DFT-PBEsol run on Hf-Mo-Fe compound HfMoFe₄ (P6₃mc, hexagonal) (remark: doubtful) finished: calculated density = 11.07 g/cm3, mean NN distance = 2.459 Å, cell parameter a = 4.705 Å, c-axis lattice parameter = 7.790 Å, average bond length from Mo to its 16 closest atoms = 2.801 Å
DFT-PBE run on magnesium hafnium titanium oxide (Mg₂HfTiO₆) (R3m, rhombohedral) finished: calculated density = 4.715 g/cm3, mean NN distance = 1.939 Å, cell parameter a = 5.580 Å, c-axis lattice parameter = 14.53 Å, average bond length from Mg to its 3 closest atoms = 2.021 Å
DFT-PBE run on lithium tantalum niobium oxide (Li₂TaNbO₆) (R3, rhombohedral) finished: calculated density = 5.541 g/cm3, mean NN distance = 1.960 Å, cell parameter a = 5.250 Å, c-axis lattice parameter = 14.45 Å, average bond length from Nb to its 3 closest atoms = 1.901 Å, average bond length from Ta to its 3 closest atoms = 1.916 Å
DFT-PBEsol run on aluminum gallium oxide (AlGaO₃) (R3c, rhombohedral) finished: calculated density = 5.280 g/cm3, mean NN distance = 1.885 Å, cell parameter a = 4.888 Å, c-axis lattice parameter = 13.20 Å, average bond length from Al to its 6 closest atoms = 1.923 Å
DFT-PBEsol run on CsK3Se2S4 (Cm) finished: calculated density = 3.161 g/cm3, mean NN distance = 2.653 Å, cell parameter a = 10.21 Å, b lattice parameter = 7.378 Å, c-axis lattice parameter = 7.480 Å, angle between the a and c axes of the conventional cell = 91.18 degrees
DFT-PBEsol run on vacancy-ordered double perovskite Rb2SnCl6 (Fm-3m) finished: calculated density = 3.249 g/cm3, mean NN distance = 2.695 Å, cell parameter a = 10.09 Å, average bond length from Rb to its 12 closest atoms = 3.568 Å [observed: a = 10.096 Å (K2PtCl6 type)]
DFT-PBE run on Lu2TaNbO8 (P2) finished: calculated density = 8.335 g/cm3, mean NN distance = 1.975 Å, cell parameter a = 5.018 Å, b lattice parameter = 5.714 Å, c-axis lattice parameter = 5.234 Å, angle between the a and c axes of the conventional cell = 93.55 degrees
DFT-PBEsol run on PdPt3Ge2Si2 (Pm) finished: calculated density = 11.99 g/cm3, mean NN distance = 2.453 Å, cell parameter a = 5.702 Å, b lattice parameter = 3.599 Å, c-axis lattice parameter = 6.027 Å, angle between the a and c axes of the conventional cell = 90.07 degrees
DFT-PBE run on Zr₆C₂PN (R3, rhombohedral) finished: calculated density = 6.242 g/cm3, mean NN distance = 2.324 Å, cell parameter a = 5.900 Å, c-axis lattice parameter = 16.32 Å, average bond length from N to its 6 closest atoms = 2.302 Å, average bond length from P to its 6 closest atoms = 2.525 Å
DFT-PBEsol run on Ge2Sn3Si3 (R3m) finished: calculated density = 4.689 g/cm3, mean NN distance = 2.515 Å, cell parameter a = 4.185 Å, c-axis lattice parameter = 41.03 Å, average bond length from Si to its 4 closest atoms = 2.548 Å, average bond length from Sn to its 4 closest atoms = 2.592 Å
DFT-PBEsol run on tungsten hafnium titanium oxide (WHf₂TiO₈) (C222, orthorhombic) finished: calculated density = 7.700 g/cm3, mean NN distance = 2.000 Å, cell parameter a = 5.549 Å, b lattice parameter = 10.04 Å, c-axis lattice parameter = 5.551 Å, average bond length from Ti to its 6 closest atoms = 1.999 Å
DFT-PBE run on Ga₂Al₂P₃N (Fmm2, orthorhombic) finished: calculated density = 3.478 g/cm3, mean NN distance = 2.128 Å, cell parameter a = 7.435 Å, b lattice parameter = 7.447 Å, c-axis lattice parameter = 10.36 Å, average bond length from P to its 4 closest atoms = 2.371 Å
DFT-PBE run on Sn₂PbCdZnSe₅ (Cm, monoclinic) finished: calculated density = 6.354 g/cm3, mean NN distance = 2.750 Å, cell parameter a = 13.87 Å, b lattice parameter = 4.088 Å, c-axis lattice parameter = 10.41 Å, angle between the a and c axes of the conventional cell = 115.8 degrees
DFT-PBEsol run on In₂SeS (Pmn2₁, orthorhombic) finished: calculated density = 5.785 g/cm3, mean NN distance = 2.568 Å, cell parameter a = 4.038 Å, b lattice parameter = 4.465 Å, c-axis lattice parameter = 10.85 Å, average bond length from S to its 3 closest atoms = 2.569 Å
DFT-PBE run on KBiO3 (R-3) finished: calculated density = 5.456 g/cm3, mean NN distance = 2.254 Å, cell parameter a = 5.799 Å, c-axis lattice parameter = 18.57 Å, average bond length from Bi to its 6 closest atoms = 2.166 Å
DFT-r2SCAN run on Cd3STe2 (P31m) finished: calculated density = 5.450 g/cm3, mean NN distance = 2.668 Å, cell parameter a = 7.744 Å, c-axis lattice parameter = 7.328 Å, average bond length from S to its 4 closest atoms = 2.592 Å